Computed values

the reaction cyclo[CH(O)CH2CH2CHCHCH2CH2CH]* + O* → cyclo[CCH(O)CH2CH2CHCHCH2CH2]* + OH* on Rh(100)
functional: rev-vdW-DF2
carbon-hydrogen distance in the activated complex (bond being broken): 1.42 Å
transition-state H–O distance for the bond being formed: 1.30 Å
imaginary frequency of the transition state (magnitude, rigid slab): 1647 cm⁻¹
net atomic Bader charges summed over the adsorbate in the transition state: -1.18 e
zero-point energy contribution to the forward activation barrier: -0.11 eV

elementary step CH3OH* → CH2OH* + H* on CH2CHCH2-covered Ir(211) with 1.8 preadsorbed CH2CHCH2 per nm², slab cell with a surface area of 1.09 nm²
functional: rev-vdW-DF2
carbon-hydrogen distance in the activated complex (bond being broken): 1.39 Å
imaginary frequency of the transition state (magnitude, rigid slab): 674 cm⁻¹
net atomic Bader charges summed over the adsorbate in the transition state: 0.04 e
zero-point energy contribution to the forward activation barrier: -0.13 eV